Fe5CoNi4 [P4/m] by PBEsol → density of electronic states g(E) within roughly 0.2 eV on either side of the Fermi level 0.850 states/eV per atom, spin polarization around the Fermi energy -32.94 %, VRH shear modulus G 94.82 GPa, Hill-averaged Young's modulus 245.6 GPa, elastic stiffness constant C11 286.0 GPa, elastic stiffness constant C12 118.0 GPa
La6RhCo2 [P-31m] by r2SCAN → density of electronic states g(E) within roughly 0.2 eV on either side of the Fermi level 0.873 states/eV per atom
tetragonal La5As4S(110) surface [No. 139], film thickness 9.1 Å by PBEsol → density of electronic states g(E) within roughly 0.2 eV on either side of the Fermi level 0.288 states/eV per atom
tetragonal AgCuGa4(101) surface [No. 123], film thickness 13.7 Å by r2SCAN → density of electronic states g(E) within roughly 0.2 eV on either side of the Fermi level 0.334 states/eV per atom
orthorhombic WCoPt(010) surface [No. 44], film thickness 9.2 Å by PBEsol → density of electronic states g(E) within roughly 0.2 eV on either side of the Fermi level 1.092 states/eV per atom, spin polarization around the Fermi energy -18.17 %, largest single-site spin moment (m_max) 1.384 μB
Rb2NbF2Br4 [C2/m], (110) surface, 11.9 Å film by WC (remark: doubtful: a missing or small moment may come from starting with too little spin, or none) → density of electronic states g(E) within roughly 0.2 eV on either side of the Fermi level 0.529 states/eV per atom
monoclinic Mo2VSe5Te [No. 8] by r2SCAN+D3(BJ) → density of electronic states g(E) within roughly 0.2 eV on either side of the Fermi level 0.129 states/eV per atom, spin polarization around the Fermi energy -39.72 %, largest single-site spin moment (m_max) 0.894 μB
Pd2Al [I4/mmm], (100) surface, 13.2 Å film by HSE06 (remark: doubtful) → density of electronic states g(E) within roughly 0.2 eV on either side of the Fermi level 0.354 states/eV per atom
cubic Nb2VMo [No. 225] by r2SCAN → density of electronic states g(E) within roughly 0.2 eV on either side of the Fermi level 1.247 states/eV per atom, mean magnitude of the group velocity on the Fermi surface 5.011 10⁵ m/s
rhombohedral La2Sc [No. 155] by BEEF-vdW → density of electronic states g(E) within roughly 0.2 eV on either side of the Fermi level 1.705 states/eV per atom
rhombohedral LaCrAs2 [No. 166] by r2SCAN+rVV10 → density of electronic states g(E) within roughly 0.2 eV on either side of the Fermi level 0.102 states/eV per atom, spin polarization around the Fermi energy -14.68 %, largest single-site spin moment (m_max) 3.200 μB
tetragonal Gd2Pd2In(100) surface [No. 127], film thickness 3.8 Å by PBEsol (remark: doubtful) → density of electronic states g(E) within roughly 0.2 eV on either side of the Fermi level 1.839 states/eV per atom
hexagonal ScPd2Ga [No. 194] by mBEEF → density of electronic states g(E) within roughly 0.2 eV on either side of the Fermi level 0.615 states/eV per atom
hexagonal IrCo2Ni(11-20) surface [No. 187], film thickness 7.8 Å by r2SCAN+rVV10 → density of electronic states g(E) within roughly 0.2 eV on either side of the Fermi level 0.912 states/eV per atom, spin polarization around the Fermi energy -62.85 %, largest single-site spin moment (m_max) 2.196 μB
tetragonal CaPd2SiP(100) surface [No. 107], film thickness 6.2 Å by HSE06 → density of electronic states g(E) within roughly 0.2 eV on either side of the Fermi level 0.366 states/eV per atom
tetragonal Ca3Pd2Au(110) surface [No. 123], film thickness 9.9 Å by LDA (remark: doubtful) → density of electronic states g(E) within roughly 0.2 eV on either side of the Fermi level 0.328 states/eV per atom